According to rigid-ion Morse (force field), TiSi₃O₈ [#47] has an average volume per atom of 8.9 Å3/atom. At the DFT (r2SCAN) level, KSbSe₂ [#15] (with the lattice vectors of KSbS₂) shows an average nearest-neighbour interatomic distance of 2.726 Å and an average of the 2 shortest interatomic distances from the Se site of 2.703 Å.